crystal	symmetry	functional	result
Sc3RuIr2Ge3	Amm2	DFT (r2SCAN)	mean ε2 over 800–2500 nm (interband only, no Drude term) 16
Ti5MnIr6	Immm	DFT (r2SCAN)	slope of ln(magnetic moment) vs. ln(volume) 0.61; modulus of hydrostatic compression 234 GPa
Nb2GaF11	Ibam, no. 72	DFT (r2SCAN)	2p-projected electron count per F site in the occupied bands 5.5; centroid of the occupied F 2p PDOS (E_VBM = 0) -4.07 eV
SrB2Se6	Cmc2_1, no. 36	r2SCAN+rVV10	average Bader charge of Sr 1.56 e; average Bader charge of B 0.88 e; average Bader charge of Se -0.55 e